First-principles data

Q: What does r2SCAN with half a core hole give for an O atom (neighbours Zn at 2.00 Å (which has 4 O), Zn at 2.06 Å (4 O), In at 2.24 Å (6 O), In at 2.29 Å (6 O)) in a-InZnO (In:Zn = 1:1) (defect-free, quenched sample 6, 1 eV broadening, energy scale calibrated to ZnO's measured peak) (remark: such values missed their lab check; a learned potential made the glass)?
A: The oxygen K-edge photoabsorption onset (defined by σ reaching 0.25 Mb) is 531.57 eV, the O K-edge XAS centroid (528–548 eV) is 538.26 eV, the photon energy of the 1st of 3 absorption maxima at the oxygen K edge is 533.9 eV, the energy of the 2nd of 3 peaks in the O K-edge XANES is 538.5 eV and the position of the 3rd of 3 oxygen K-edge X-ray absorption peaks is 542.3 eV.

Q: What does r2SCAN give for polar o-ZrO2 with 3.12% of the cations replaced by Zn and 1.56% of the O sites left vacant as compensation ((111) film at +2% biaxial strain, one quasi-random Zr31ZnO63 cell, uniform polarization reversal through the tetragonal structure) (remark: the same calculation in r2SCAN+rVV10 missed its lab check; real films switch at far lower fields)?
A: The intrinsic coercive field from the maximum slope of the switching path, forward is 5.6 MV/cm and the theoretical intrinsic coercivity from the steepest slope of the polarization-reversal path, backward is 5.6 MV/cm.

Q: What does HSE06 give for magnesium substituting for zirconium adjacent to germanium substituting for zirconium (MgZr–GeZr) in monoclinic ZrO2 (charge -1, spin 1/2, about C1 symmetry, nucleus: Zr with 7 O at 2.01 to 2.33 Å, 2.16 Å from the atom with the most spin) (remark: this charge is never the stable one; the isotropic part is numerically unsure by about 3 MHz; the isotropic part lacks core polarization)?
A: The ⁹¹Zr principal hyperfine coupling constant of smallest magnitude is 12.6 MHz, the intermediate-magnitude principal value of the ⁹¹Zr hyperfine tensor is 14.3 MHz and the largest-magnitude principal value of the ⁹¹Zr hyperfine tensor is 14.7 MHz.

Q: What does transition-state theory on RPBE with PBEsol's prefactor give for Ti/V(110) (single adatom) (remark: the same calculation in r2SCAN+rVV10 missed its lab check on barriers; the slab's magnetism may be an artefact; only a scale, as the barrier is under 3 kT)?
A: The adatom hop rate per path along the easy diffusion direction at 25 °C is 1.9e+11 s⁻¹, the adatom hop rate per path along the easy diffusion direction at 100 °C is 3.4e+11 s⁻¹, the adatom hop rate per path along the easy diffusion direction at 250 °C is 6.7e+11 s⁻¹ and the adatom hop rate per path along the easy diffusion direction at 400 °C is 9.9e+11 s⁻¹.

Task: estimate the ωB97M-V/SMD//B3LYP-D4 result for neutral aqueous hydrolysis of Hf(OH)3–OHf(OH)3 (a cluster mimicking HfO2) at the Hf–O bond (2 further explicit waters, in pure water, hydrolysis) (remark: this method missed its lab check; includes the metal's uptake of water; the metal may hold too few waters; forms with a further bridge, which can be much lower, were left out).
Answer: electronic energy ΔE of the prereaction complex referenced to the free reactants -148.3 kJ mol⁻¹, E_el(TS) − ΣE_el(isolated reactants) for Hf–O cleavage -92.8 kJ mol⁻¹ and electronic energy of the product complex relative to the isolated reactants -94.0 kJ mol⁻¹

Task: estimate the ωB97X-D3(BJ) result for the reactant complex of the gas-phase ligand exchange Co(EtCp)2 + AlH3 → CoH(EtCp) + AlH2(EtCp) (doublet).
Answer: separation of the aluminum and carbon atoms between which the reaction forms a bond 2.79 Å and Mayer bond order of the new Al–C bond made by the reaction 0.21

Task: estimate the HSE06 ΔSCF on r2SCAN+rVV10 geometries result for an O atom (in C2H6InO3; bonded to 2 O) of the adsorbed product of the step O-InMe2* + O3 → O-InMe(CH2-OOOH)* (earlier: InMe3 binds at O-H and loses Me as CH4) on hydroxylated bixbyite In2O3(111), with 3.4 bridging OH per nm² (coverage 0.56 per nm²) (remark: not checked against measurements; the product may have lower forms; less sure, as electrons probably drifted into a level that the hole pulls down).
Answer: O 1s chemical shift relative to O with 2 O neighbors in gas-phase O3 -8.16 eV

Q: What does r2SCAN ΔSCF on r2SCAN+rVV10 geometries give for an N atom (bonded to 2 C and Hf; one of 2 alike) of intact adsorbed Hf(NMe2)4 on F-covered AlN(0001) (3 F per 4 topmost Al) (coverage 1.00 per nm²) (remark: its lab check passed, but had no case like this; the slab has an unscreened polarization field; partly dissociated, with a bond stretched by over 18%; a bond of the surface opens)?
A: The N 1s XPS shift due to final-state effects, measured from the substrate's own peak is 0.45 eV.

Q: What does PBEsol give for the band of the Hf-Cl stretch of Cl bonded to Hf (mixed with the antisymmetric Hf-O stretch of OH bonded to two Hf; Hf-O stretch of OH bonded to two Hf; 2 modes per cell) at the reacting site before the step O-H* + O-HfCl3* → (O)2HfCl2* + HCl (earlier: HfCl4 binds at O-H and loses Cl as HCl) on amorphous HfO2 slab bearing 6.7 OH per square nanometer of surface (1.2 nm² cell) (remark: not checked against measurements; one small patch, and a learned potential made the glass; less sure, as it couples to atoms that were held)?
A: The IR band intensity per simulation cell (electric field along the surface normal) is 1.9 km/mol.

Task: estimate the r2SCAN with semicore states result for an In atom (bonded to 6 O at 2.07 to 2.35 Å) (the lower in coupling of 2 such) in amorphous In-Ga-Zn oxide (In:Ga:Zn = 3:1:1) (defect-free, quenched sample 7) (remark: such values missed their lab check, which had only other elements; a learned potential made the glass).
Answer: indium-115 quadrupolar coupling C_Q -151 MHz

Task: estimate the r2SCAN+rVV10 result for AlN, layered hexagonal, buckling suppressed by constraint, cation-site dopants Be (16.7%) and Zr (16.7%) (stress-free, one quasi-random Al32Be8Zr8N48 cell).
Answer: average volume per cation 20.63 Å3 and axial ratio 1.314

Task: estimate the PBEsol result for Zr_Co at the Si-terminated CoSi2(111)/Ta-terminated WC-type TaN(0001) coincidence interface (one solute atom per 0.86 nm², matched at 7:12 surface cells, rotated by 10.9°, TaN strained by -2.2% and -2.2%) (remark: the same calculation in r2SCAN missed its lab check; an idealized interface, with no sites tried inside the TaN; the conductor would break within itself first).
Answer: Rice-Wang change in cleavage work per impurity atom (negative when embrittling), impurity left on the CoSi2 side of the cleaved interface 0.05 eV

Task: estimate the PBEsol ΔSCF on r2SCAN geometries result for the arsenic vacancy adjacent to tellurium substituting for arsenic (VAs–TeAs) in CuAu-I ordered In0.5Ga0.5As (In and Ga in alternate (001) planes (the real alloy is mostly random), charge 0, atom: As with 2 Ga at 2.43 to 2.47 Å and 2 In at 2.62 Å, 4.0 Å from the defect) (remark: such values missed their lab check; one k-point can split like atoms by about 0.3 eV).
Answer: E_B(As 3d) − E_B(As 3d, perfect crystal) -0.26 eV

Q: What does r2SCAN+rVV10//rev-vdW-DF2 give for Al(CH3CH(CH2)CH3)3 adsorbed on Al/Ni-terminated NiAl(110) precovered with 1.2 iPr-amd per nm² (1.64 nm² cell, iPr-amd: N,N'-diisopropylacetamidinate) (remark: the same calculation in rev-vdW-DF2 missed its lab check on clean surfaces; it may split as it lands; an adsorbed state may be short-lived; it binds differently on the clean surface)?
A: The adsorption energy relative to that on the clean surface (positive = destabilized) is 0.73 eV.

Task: estimate the HISS result for oxygen at an interstitial site adjacent to zinc on a lattice site (O_i–Zn_Si) in diamond cubic Si (net spin 0 μB at charge 0 and 1 μB at charge -1, in a metastable form at charge 0) (remark: such barriers missed their lab check, and real ones can be far lower).
Answer: Marcus barrier for conduction-band electron capture by the 0 charge state 0.02 eV and Marcus barrier for valence-band hole capture by the -1 charge state 0.13 eV

Q: What does r2SCAN+rVV10 with PBEsol's Born charges and ε∞ give for N-substituted BaTiO3 perovskite (2 N replacing O, 1 O vacancy, 8-f.u. cell) (lowest arrangement found, stress-free, space group P1, pseudocubic axes a ≤ b ≤ c, single domain at 0 K and fixed strain) (remark: this method missed its lab check; seems to include a switch that may be irreversible; the cell is polar, so this may be a frozen ferroelectric's response)?
A: The differential permittivity along a averaged over fields from −1 to +1 MV/cm is 150, the induced polarization P_ind (1 MV/cm, E ∥ a, stiffer sense) is 9.33 μC/cm², the volumetric energy density on charging to 1 MV cm⁻¹ in the dielectrically stiffer sense along a is 3.86 J/cm³, the polarization change ΔP along a under 1 MV/cm applied in the dielectrically softer sense is 17.02 μC/cm² and the ESD at 1 MV/cm along a (softer bias polarity) is 4.13 J/cm³.

Task: estimate the TASK result for defect complex of Ge_Ga and H near the interface of amorphous HfO2 on amorphous InGaZnO4 (2.9 Å into the amorphous InGaZnO4 from interface 1) (remark: one site in one model; one charge is only metastable; the glass itself may hold the carrier; includes a wider rearrangement of the stack; the same calculation in HSE06 missed its lab check).
Answer: Fermi level above the amorphous InGaZnO4 VBM at which charge states +2 and +1 have equal formation energy 2.73 eV

Q: What does r2SCAN+rVV10 with HSE06 band edges give for palladium at an interstitial site (Pd_i) in stibnite Sb2S3 [Pnma] (remark: a lower state may be missing; a further charge may be stable)?
A: The most positive stable charge is 4 e and the minimum stable charge q_min is -2 e.

Q: What does HSE06 on r2SCAN geometries give for an O atom (bonded to 2 In and 2 Ga; 2.73 Å from the defect) at an O vacancy holding one H (charge -1; as H on metal; the missing O was bonded to 3 Ga; nearest metals Ga at 1.7 Å, Ga at 2.0 Å, Ga at 2.2 Å, Ga at 3.0 Å and Zn at 3.3 Å) in InGaZnO4 (amorphous, quench rate = 3 K/ps) (remark: such values missed their lab check; a learned potential made the glass; metals trap two of the electrons, and in HSE06 such forms are almost never as stable as charge +1)?
A: The nuclear quadrupole coupling constant C_Q of ¹⁷O is 4.60 MHz.

Q: What does RPBE//rev-vdW-DF2 give for the reaction SiH3CH3* → CH3* + SiH3* on Ni-terminated δ-Ni2Si(100) (axes b < a < c) precovered with 2.9 PF3 per nm² (1.05 nm² cell) (remark: it may split as it lands; the barrier may be too high, as the path starts above the reactants' lowest state; the layer rearranges into a higher form than its reference, and a lower one may exist)?
A: The reaction barrier measured from the adsorbed reactant is 1.63 eV.

Task: estimate the PBE0-D3(BJ)/SMD//B3LYP-D4 result for the aqueous oxidation of the Ge-Ge bond of GeH2(GeH3)-GeH3 (a cluster model of germanium) by H2O2 with HF (3 further explicit waters, etchant at 1 mol/L, its parts already together, one-step oxidation) (remark: this method missed its lab check; B3LYP-D4 and ωB97M-V disagree, so the saddle may be misplaced; ωB97M-V's barriers for Ge and SiGe are far above those from measured etch rates).
Answer: log10 of the per-bond transition state theory rate in s⁻¹ at 25 °C with 1 M preformed etchant complex -12.1

Task: estimate the rev-vdW-DF2 result for the band of the skeletal bend at C bonded to O and W (mixed with the skeletal bend at W bonded to four C and four Ru; the lower in wavenumber of 2 such; 2 modes per cell) at the reacting site after the step W(CO)5* → W(CO)4* + CO* (earlier: W(CO)6 dissociates at its bond to CO) on Ru(0001) with no preadsorbed species (1.0 nm² cell) (remark: such values missed their lab check in r2SCAN+rVV10; the product may have lower forms).
Answer: intensity-weighted average harmonic wavenumber 366 cm-1

Q: What does HISS give for the N dopant at the O site of amorphous In-Zn-O with cation ratio In:Zn = 1:2 (at an O site originally bonded to Zn at 2.00 Å, In at 2.08 Å, Zn at 2.09 Å, In at 2.09 Å) (remark: a learned potential made the glass; not checked against measurements, and a related check on crystals missed; one site in one model; may include the glass's own relaxation; a lower form of another sort isn't counted)?
A: The charge-state transition level (+/-) under the CBM is 0.54 eV.

Q: What does r2SCAN+rVV10//rev-vdW-DF2 give for Co(iPr-dad)2 adsorbed on Co/Si-terminated CoSi(100) precovered with 5.1 Cl per nm² (1.56 nm² cell, iPr-dad: 1,4-diisopropyl-1,4-diazabutadiene) (remark: the same calculation in rev-vdW-DF2 missed its lab check on clean surfaces; the energy of spin polarization is rev-vdW-DF2's; the slab's lower magnetic state isn't used)?
A: The E_ads (negative if bound) is -1.70 eV.